{"compound": "MgBe2P2", "space_group": "No. 164", "method": "r2SCANh", "calculated minimum direct energy gap [eV]": 3.674}